## orthorhombic MnAl6, Cd substitutional on Al (site 1 of 3), substituted fraction x = 1/36
DFT-r2SCAN results
a: 7.501 Å
cell parameter along the b axis: 6.395 Å
lattice parameter c: 8.820 Å
mean dopant–neighbour distance over the 11 closest atoms: 2.801 Å
lattice volume change on a per-atom basis: 1.103 %

## Cu2Al3 intermetallic [P-3m1, trigonal], Ir substitutional on Cu, substituted fraction x = 1/12
v2-sregTM results
DOS within ~0.4 eV of EF: 0.261 states/eV per atom

## MnFe2Pt intermetallic [I4/mmm, tetragonal], (100) face, film 5.4 angstroms in thickness
DFT-r2SCAN results
remark: not the ground state
WF: 4.26 eV

## Co2SiGe3 [Pn-3m]
PET-OMat-S (machine-learned potential) results
average volume per atom: 14.6 Å3/atom

## Nb5Cr4Fe intermetallic [P4/mmm, tetragonal], (101) face, film 6.0 angstroms in thickness
DFT-r2SCAN results
WF: 3.88 eV

## lithium peroxide (001) [Pnma, orthorhombic], film 6.2 angstroms in thickness
DFT-r2SCAN results
EA: 1.86 eV

## LaCu2Bi2S2O4 [C2/m, monoclinic], Cl substitutional on S, substituted fraction x = 1/8
r²SCAN+D3(BJ)-ATM results
ΔE_sub: -1.10 eV

## BaAlSnH (barium aluminum tin hydride), (11-20) thin film, about 11 Å thick, orientation given in the ordered crystal's axes, with iodine in place of the outermost hydrogen
HISS results
EA: 3.71 eV